DFT results

Crystal & Space group & Method & Formation energy from the elements [eV atom⁻¹] \\
\hline
ordered ZrS$_{1.75}$Se$_{0.25}$ & Cm & rVV10 & -1.65 \\
Bi$_2$BaO$_4$ & C2/m & MACE-MPA-0+D3(BJ) (machine-learned potential) & -1.89 \\